Simulation summary

## amorphous gallium-zinc oxide (1:1 Ga:Zn), O atom (neighbours Ga at 1.83 Å (which has 4 O), Zn at 1.97 Å (4 O), Zn at 2.07 Å (4 O), Zn at 2.31 Å (4 O)), sample 3, generated by quenching, no defect introduced, smeared by 1 eV, energy axis anchored to the peak position measured for ZnO
r²SCAN with a full core hole results
remark: such values missed their lab check; a learned potential made the glass
O K-edge absorption threshold (taken at a cross-section of 0.25 Mb): 532.25 eV
absorption-weighted mean photon energy ⟨E⟩ at the O K edge from 528 to 548 eV: 538.40 eV
X-ray absorption peak energy E$_p$ (O K edge, 1st of 3 peaks): 533.9 eV
O K-edge absorption peak energy (2nd of 3 peaks): 537.6 eV
oxygen K-edge NEXAFS peak position (3rd peak out of 3): 543.5 eV

## glassy InGaZnO$_4$, O atom (neighbours Ga at 1.87 Å (which has 4 O), In at 2.09 Å (6 O), In at 2.22 Å (6 O)), sample 8, generated by quenching, no defect introduced, smeared by 1 eV, energy axis anchored to the peak position measured for ZnO
r²SCAN with a full core hole results
remark: such values missed their lab check; a learned potential made the glass
O K-edge absorption threshold (taken at a cross-section of 0.25 Mb): 531.51 eV
absorption-weighted mean photon energy ⟨E⟩ at the O K edge from 528 to 548 eV: 538.54 eV
X-ray absorption peak energy E$_p$ (O K edge, 1st of 3 peaks): 533.1 eV
O K-edge absorption peak energy (2nd of 3 peaks): 537.0 eV
oxygen K-edge NEXAFS peak position (3rd peak out of 3): 545.2 eV

## amorphous indium-zinc oxide (1:5 In:Zn), O atom (neighbours Zn at 2.00 Å (which has 5 O), Zn at 2.01 Å (4 O), In at 2.03 Å (4 O), Zn at 2.08 Å (4 O)), sample 6, generated by quenching, no defect introduced, smeared by 1 eV, energy axis anchored to the peak position measured for ZnO
r²SCAN with a full core hole results
remark: such values missed their lab check; a learned potential made the glass
O K-edge absorption threshold (taken at a cross-section of 0.25 Mb): 531.41 eV
absorption-weighted mean photon energy ⟨E⟩ at the O K edge from 528 to 548 eV: 538.75 eV
X-ray absorption peak energy E$_p$ (O K edge, 1st of 4 peaks): 534.3 eV
O K-edge absorption peak energy (2nd of 4 peaks): 538.5 eV
oxygen K-edge NEXAFS peak position (3rd peak out of 4): 542.3 eV
4th peak energy in O K-XANES (of 4 peaks): 545.0 eV

## amorphous indium-gallium oxide (2:1 In:Ga), O atom (neighbours Ga at 1.81 Å (which has 4 O), Ga at 2.00 Å (5 O), In at 2.19 Å (6 O)), sample 1, generated by quenching, no defect introduced, smeared by 1 eV, energy axis anchored to the peak position measured for ZnO
r²SCAN with a full core hole results
remark: such values missed their lab check; a learned potential made the glass
O K-edge absorption threshold (taken at a cross-section of 0.25 Mb): 532.35 eV
absorption-weighted mean photon energy ⟨E⟩ at the O K edge from 528 to 548 eV: 538.47 eV
X-ray absorption peak energy E$_p$ (O K edge, 1st of 2 peaks): 534.5 eV
O K-edge absorption peak energy (2nd of 2 peaks): 540.2 eV

## amorphous indium-gallium oxide (1:2 In:Ga), O atom (of those within 4 Å) whose 1s level changes most at an O vacancy (charge +2)
r²SCAN with a full core hole results
remark: such values missed their lab check; a learned potential made the glass; some sites include a lasting rearrangement of the glass
average O K-edge NEXAFS onset energy (6 sites each bonded to 2 In and 2 Ga, 0.25 Mb cross-section criterion, 1 eV broadening, aligned using the experimental ZnO peak): 532.30 eV
average O K-edge NEXAFS onset energy (16 sites each bonded to 1 In and 2 Ga, 0.25 Mb cross-section criterion, 1 eV broadening, aligned using the experimental ZnO peak): 532.28 eV
normalized first moment of the O K-edge absorption spectrum over 528–548 eV (1 eV broadening, calibrated to the measured ZnO peak, 37-site average): 538.63 eV
lowest O K-edge XAS centroid among 37 sites (528–548 eV window, 1 eV broadening, aligned to the experimental peak of ZnO): 538.05 eV
center of gravity of the O K-edge absorption spectrum between 528 and 548 eV (broadened by 1 eV, calibrated against the measured peak of ZnO, highest of 37 sites): 539.17 eV
1σ of the O K-edge XANES centroid (N = 37 sites): 0.28 eV